copper cyanide (CuCN) in P6mm / PBEsol+D3(BJ) (remark: doubtful: it relaxed to a cell whose proportions differ from the given one's by over 8%) / hole eff. mass (directional harmonic avg.) 1.946 m₀
COTe in R3m, uniaxial [112̄0] strain of -1% / r2SCAN+D3(BJ) (remark: doubtful) / hole eff. mass (directional harmonic avg.) 1.489 m₀
C16H4F6P2Se2 in P-1, at 6 GPa / GLLB-SC / hole eff. mass (directional harmonic avg.) 1.442 m₀
CsLiO₂ in C2/c / LAK / hole eff. mass (directional harmonic avg.) 2.456 m₀
Rb3SiTe3 in C2/m / HLE17 / hole eff. mass (directional harmonic avg.) 1.241 m₀
hexagonal zinc metatitanate, uniaxial [0001] strain of +1% / revTPSS / hole eff. mass (directional harmonic avg.) 1.401 m₀
yttrium oxide chloride (YOCl) in R3̄m / r2SCAN+D3(BJ) / hole eff. mass (directional harmonic avg.) 2.057 m₀ / isotropic shear modulus μ (Hill approximation) 22.22 GPa / isotropic Young's modulus in the Voigt–Reuss–Hill (VRH) scheme 56.73 GPa / C11 134.7 GPa / C12 46.21 GPa
C₄H₁₀N₄Se₂ in P1̄, under an applied pressure of 4 GPa / r2SCAN+D3(BJ) (remark: doubtful: the cell isn't fully relaxed) / hole eff. mass (directional harmonic avg.) 1.458 m₀
C₂H₄N₂Te₂ in P2₁/c / r2SCAN (remark: doubtful) / hole eff. mass (directional harmonic avg.) 1.052 m₀
MgCdPb₂O₄ in Pmm2, in the MgCdSn₂O₄ lattice / TASK / hole eff. mass (directional harmonic avg.) 0.857 m₀ / median photon energy of the optical transitions 5.889 eV
HfWO5 in C2/m, -0.5% uniaxial strain along [001] / AM05 (remark: doubtful) / hole eff. mass (directional harmonic avg.) 2.232 m₀
scandium orthotantalate (ScTaO₄) in P2₁, +3% shear, axes [100] and [010] / LDA (remark: doubtful) / hole eff. mass (directional harmonic avg.) 3.375 m₀
C₁₄H₁₂N₂O₄ in P1̄ / GLLB-SC (remark: doubtful) / hole eff. mass (directional harmonic avg.) 4.598 m₀
H₂Mn₂O₃ in P3̄m1 / r2SCAN+rVV10 (remark: not the ground state; doubtful) / hole eff. mass (directional harmonic avg.) 1.470 m₀
Pb₄GeSe₄Te in R3m / PBEsol (remark: doubtful: the gap is so narrow that the bands may be inverted) / hole eff. mass (directional harmonic avg.) 0.104 m₀
Rb₃TaTe₄ in I4̄3m / r2SCAN / hole eff. mass (directional harmonic avg.) 0.873 m₀